Simulation summary

HSE06 predicts that rhombohedral InGa<sub>6</sub>As<sub>7</sub> (R3m, no. 160) (-2.4% biaxial strain in the (0001) plane) has a calculated minimum vertical band gap of 1.014 eV.